HfZrN2 (R-3m) by optB88-vdW => DOS near EF (about ±0.2 eV) 0.320 states/eV per atom, ⟨vF⟩ 8.111 10⁵ m/s
Sr4Ag4AsPBi2 (P3m1) by HSE06 => calculated bandgap 0.00 eV
WZn7 (I4/mmm) by PET-OMat-S (machine-learned potential) => stiffness matrix element C44 67.26 GPa, polycrystalline Poisson's ratio ν (Hill average) 0.284, polycrystalline P-wave velocity 4.572 km/s, shear sound speed (polycrystalline) 2.509 km/s, Debye characteristic temperature from elastic data 340.2 K
WPd8 (I4/mmm) by PBEsol => stiffness matrix element C33 292.0 GPa, stiffness matrix element C44 113.8 GPa, polycrystalline Poisson's ratio ν (Hill average) 0.336, polycrystalline P-wave velocity 5.029 km/s, shear sound speed (polycrystalline) 2.497 km/s, Debye characteristic temperature from elastic data 341.9 K
KZnCoH6 (P312), under 10 GPa pressure by PBEsol => atomic volume 8.6 A^3/atom
TiW2NbCo8 (P3m1) by r2SCAN => net magnetic moment μ 1.18 μB per atom
InCoGaF6 (C2) by PBEsol => atomic volume 15.8 A^3/atom
V4Ta5 (I4/mmm) by r2SCAN => DOS near EF (about ±0.2 eV) 1.474 states/eV per atom
GdNaS2 (R-3m) by PBEsol => largest local spin magnetic moment μ_spin 6.775 μ_B
ZnGaAlS4 (I-4), +2.4% biaxial strain in the (001) plane, other dimensions held by PBEsol => calculated smallest direct gap 2.674 eV
HfMnSb (P4/nmm) by WC => calculated bandgap 0.00 eV
Ti5MoCo4 (P4/mmm) by r2SCAN => formation enthalpy -0.25 eV per atom